{"compound": "AsO2", "space_group": "P-1", "method": "r2SCAN + spin-orbit coupling", "valence-band spin-splitting energy [meV]": 0.00, "k-linear spin-splitting coefficient of the valence band [eV Å]": 0.00, "conduction-band spin splitting [meV]": 0.00, "conduction-band spin-splitting coefficient α [eV Å]": 0.00}
{"compound": "CuSi2P3", "space_group": "Cc", "method": "r2SCAN + spin-orbit coupling", "valence-band spin-splitting energy [meV]": 1, "conduction-band spin splitting [meV]": 0.00}
{"compound": "Cu2CdSnSeS3", "space_group": "Cm", "method": "r2SCAN + spin-orbit coupling", "valence-band spin-splitting energy [meV]": 5, "conduction-band spin splitting [meV]": 5, "conduction-band spin-splitting coefficient α [eV Å]": 0.55}
{"compound": "C14H23NO2", "space_group": "P-1", "method": "r2SCAN + spin-orbit coupling", "valence-band spin-splitting energy [meV]": 0.00, "k-linear spin-splitting coefficient of the valence band [eV Å]": 0.00, "conduction-band spin splitting [meV]": 0.00, "conduction-band spin-splitting coefficient α [eV Å]": 0.00}
{"compound": "C3H7NO", "space_group": "P-1", "method": "r2SCAN + spin-orbit coupling", "valence-band spin-splitting energy [meV]": 0.00, "k-linear spin-splitting coefficient of the valence band [eV Å]": 0.00, "conduction-band spin splitting [meV]": 0.00, "conduction-band spin-splitting coefficient α [eV Å]": 0.00}
{"compound": "K2U3O8(TeO3)2", "space_group": "P-1", "method": "r2SCAN + spin-orbit coupling", "valence-band spin-splitting energy [meV]": 0.00, "k-linear spin-splitting coefficient of the valence band [eV Å]": 0.00, "conduction-band spin splitting [meV]": 0.00, "conduction-band spin-splitting coefficient α [eV Å]": 0.00}
{"compound": "CdBeSe2", "space_group": "Pmn21", "method": "r2SCAN + spin-orbit coupling", "valence-band spin-splitting energy [meV]": 7, "k-linear spin-splitting coefficient of the valence band [eV Å]": 0.39, "conduction-band spin splitting [meV]": 0.00, "conduction-band spin-splitting coefficient α [eV Å]": 0.06}
{"compound": "Na2HPO3", "space_group": "P21/c", "method": "r2SCAN + spin-orbit coupling", "valence-band spin-splitting energy [meV]": 0.00, "k-linear spin-splitting coefficient of the valence band [eV Å]": 0.00, "conduction-band spin splitting [meV]": 0.00, "conduction-band spin-splitting coefficient α [eV Å]": 0.00}